r2SCAN with HSE06 band edges gives Rh3Sr on amorphous HfO2 (remark: a learned potential made the glass; doubtful) an EF − Ev at the interface of 4.25 eV.
HSE06 with spin-orbit coupling where it matters, over all directions gives Mg₃Se₂S (space group #9) a conduction-band effective mass of 0.23 m_0.
r2SCAN+rVV10 predicts that an YIr₂ (100) (Fd3̄m)/ScB₁₂ (100) (Fm3̄m) junction has a separation work of 4.26 J m-2, a shortest film–substrate distance of 2.05 Å and a Φ(YIr₂) − Φ(ScB₁₂) of -1.86 eV.
r²SCAN predicts that FeCo₄Ni₇ intermetallic (space group #2) has a maximum magnetic moment on an individual atom of 3.06 μB, a magnetisation μ0M of 1.39 T, an unsigned degree of spin polarisation at EF of 66 % and an energy of the lowest non-ferromagnetic order relative to the ferromagnetic state of 78 meV per magnetic atom.
r2SCAN+rVV10 predicts that a TaAs (101) (I4₁md)/AlSb (110) (F4̄3m) junction (remark: this method failed a lab check: work of separation) has a separation work of 1.72 J m-2.
r2SCAN+rVV10 predicts that Pm-3m RuAl(111) on Fm-3m Rb2PbCl6(111) (remark: this method failed a lab check: work of separation) has a separation work of 2.10 J m-2.
r²SCAN predicts that BiCuOTe (bismuth copper oxytelluride) (space group #129) has a rigidity modulus of 22 GPa and a Young's modulus of 60 GPa.
r2SCAN+rVV10 with HSE06 band edges gives Ag (100) (Fm3̄m)/CaO₂ (001) (I4/mmm) (remark: this method failed a lab check: a barrier's change between two metals on one substrate) an Ec − EF at the interface of 2.76 eV and an EF − Ev at the interface of 2.35 eV.